Simulation summary

Compound  Symmetry  System  Method  Remark  Result
MgZr2Pt2  #127  neutral H in an interstitial position, 30-atom supercell  r2SCAN+SOC  -  N(E) within ~0.4 eV of E_F 0.569 states/eV per atom
Ti4Nb4Zn  #139  -  r2SCAN+D3(BJ)  -  N(E) within ~0.4 eV of E_F 1.193 states/eV per atom
Sr2Au5Al5  #47  Pd incorporated on the Au sublattice (next to 6 Al), 1 out of 10  r2SCAN meta-GGA  -  N(E) within ~0.4 eV of E_F 0.376 states/eV per atom
RhCu2Al3  #123  -  optB86b-vdW  -  N(E) within ~0.4 eV of E_F 0.330 states/eV per atom
6R-TaSe2  R3m  -  rMS-RPBEl  -  N(E) within ~0.4 eV of E_F 0.541 states/eV per atom
MnFeBr4  R-3m  -  r2SCAN meta-GGA  doubtful: the run may have ended in a false, metastable or unconverged electronic or spin state  N(E) within ~0.4 eV of E_F 0.375 states/eV per atom; spin polarization near E_F -99.99 %
W2RuAl5  P4/mmm  Ge substituting for Al (next to 8 Al and 4 W), 1 in 20  DFT-LDA  -  N(E) within ~0.4 eV of E_F 0.638 states/eV per atom
Sn3Si3CGe5  #8  neutral vacancy on the Sn sublattice (next to 1 C), 36-atom supercell  r2SCAN+D3(BJ)-ATM  -  N(E) within ~0.4 eV of E_F 0.185 states/eV per atom